According to PBEsol+D3(BJ), the (110) surface of zinc-blende GaP in F-43m (9.6 Å film) has a surface energy per unit area of 1.2 J m-2. In experiments on it, the surface energy is 1.9 J/m² (zinc-blende, (110) face). At the PET-OMat-S (machine-learned potential) level, a neutral Zn-site vacancy (site 2 of 2) in ordered ZnSn$_{0.5}$Ge$_{0.5}$N$_{2}$ in Pc, No. 7 (32-atom supercell, referenced to the pure elements) shows a formation energy E$_{f}$ of 4.8 eV.